Simulation summary

solid Mg2(C9H20NSi)4 (C9H20NSi has SMILES C[Si](C)(C)[N-]C1CCCCC1) (molecular crystal, space group P-1, 1 formula unit per primitive cell) was studied in rev-vdW-DF2, where its ⟨Mg–N⟩ equals 2.075 Å, its mean bridged magnesium–magnesium distance equals 2.938 Å, its closest intermolecular H···H contact equals 2.18 Å, its shortest non-bonded C...H distance between molecules equals 2.80 Å and its closest intermolecular C···C contact equals 3.61 Å.